First-principles data

Task: estimate the revPBE0 result for ordered Sn0.25Ge0.5Si0.25Se0.25S1.75 (space group P1, triclinic).
Answer: computed band gap 4.14 eV

Task: estimate the BEEF-vdW result for the (001) face of Fe-Rh-Pt compound Fe2Rh2Pt5 (space group Fmmm, orthorhombic) (11.5 Å thick).
Answer: computed band gap 0.00 eV

Q: What does mBEEF give for ordered Na0.125Li0.875 (space group Im-3m, cubic)?
A: The computed band gap is 0.00 eV.

Task: estimate the HSE06 result for a (10-10)-oriented Sn3Sb2Se6 surface (space group P-31m, trigonal) (12.1 Å thick) (remark: doubtful: the cell's symmetry or starting geometry may have kept it from a lower structure).
Answer: computed band gap 0.00 eV